amorphous InGaZnO4 with 1.7 oxygen atoms per nm² of its clean surface exchanged for fluorine at 2 F per O, reaction O(surface) + 2 HF(g) → 2 F(surface) + H2O(g), 1.16 nm² cell | HSE06//r2SCAN+rVV10 (remark: not checked against measurements; one patch of a glass that a learned potential made) | mean differential reaction energy over the range from zero to this coverage: -1.82 eV | average reaction energy from 0.9 per nm² to this coverage: -1.97 eV
single Cu adatom on Ni-substituted Ru(0001) (Ni in 1/4 of the top layer) | RPBE (remark: not checked against measurements; the added element's arrangement is assumed) | Ea for hopping along the fast-diffusion direction: 0.096 eV
bond scission of adsorbed Al(CH3)3Br that gives Al(CH3)3* and Br* on tungsten (110) | RPBE//rev-vdW-DF2 (remark: this method puts whole depositions too far uphill; a bond is so stretched that an adsorbate may be little more than its pieces) | surface reaction energy ΔE, each adsorbate in its own cell: 0.07 eV
reaction Rh(acac)(cod)* + O* → Rh(cyclo[CH2CH2CHCHCH2CHCHCH])(acac)* + OH* on Rh(111), acac: acetylacetonate, cod: 1,5-cyclooctadiene | r2SCAN+rVV10//rev-vdW-DF2 (remark: the same calculation in rev-vdW-DF2 missed its lab check; the slab's lower magnetic state isn't used) | activation energy relative to the separately adsorbed reactants: 1.71 eV
amorphous SiO2 bearing 4.1 OH groups per square nanometer, C atom (in C16H41HfN4; bonded to 3 H and C; C-C 1.52 Å) of reacted Hf(NEt2)4 (turned into C16H41HfN4 (with H from the slab, on O)), coverage 0.34 per nm² | r2SCAN ΔSCF on r2SCAN+rVV10 geometries (remark: its lab check passed, but had no case like this; one small patch, and a learned potential made the glass; the surface is metastable, as it has a lower form; other products may be lower) | EB(C 1s) (adsorbate-free surface E_vac = 0, calibrated to one experimental line): 289.19 eV
the gas-phase ion-pair formation e⁻ + TiCl4(PMe3) → TiCl3(PMe3)⁺ + Cl⁻ + e⁻ | ωB97M-V//ωB97X-D3(BJ) (remark: not checked against measurements) | thermodynamic energy threshold E_thr at 0 K: 6.54 eV
amorphous Al2O3 surface bearing 7.2 OH groups per nm², reaction [C6H5N]H* + MoCp2H2 → [C6H5N]MoH(C5H5)2* + H2 (MoCp2H2 = bis(cyclopentadienyl)dihydridomolybdenum) at a full inhibitor layer of aniline (bound by aniline + OH* → C6H6N* + H2O; 4.5 per nm²), 1.11 nm² cell | optB88-vdW//r2SCAN+rVV10 (remark: not checked against measurements; from a constrained structure, not a true saddle; one patch of a glass that a learned potential made; the slab has a lower form) | ETS relative to the separated reactants: 5.55 eV | activation energy Ea referenced to the adsorbed state: 6.19 eV
*CCHO + *O → *CCO + *OH on Mo(321) | harmonic transition-state theory on r2SCAN+rVV10//rev-vdW-DF2 (remark: the same calculation in rev-vdW-DF2 missed its lab check on barriers) | log10 of the forward rate constant in s⁻¹ at 200 °C, per site at unit coverages: -4.0 | log10 of the forward rate constant in s⁻¹ at 300 °C, per site at unit coverages: -1.0 | log10 of the forward rate constant in s⁻¹ at 400 °C, per site at unit coverages: 1.1 | 300 °C reverse rate constant per site at unit coverages, log10(k/s⁻¹): 4.5